DFT (r2SCAN) predicts that Al at the Σ5 (310)[001] symmetric tilt grain boundary in fcc Cu (1.24 solute atoms per nm²) (remark: this method missed its lab check) has a segregation energy at the most favorable segregation site, referenced to the lowest-energy bulk Cu site (negative means segregation is favorable) of -0.19 eV.

DFT (PBEsol) predicts that Mn diffusion along the coincidence interface of Cu(111) with Si-terminated 3C-SiC(111) (13:9 lattice match, 13.9° rotation, strains of -1.4% and -1.4% in SiC) (remark: the same calculation in r2SCAN missed its lab check; an idealized interface) has an energy change on segregation from the lowest-energy site in bulk Cu (negative if energetically favourable) of -0.34 eV.